DFT results

r2SCAN run on Y12Co6Cu (Im-3, No. 204) finished: volume = 23.7 Å3/atom
r2SCAN run on cubic perovskite potassium magnesium hydride, (310) surface finished: E_surf = 0.57 J/m2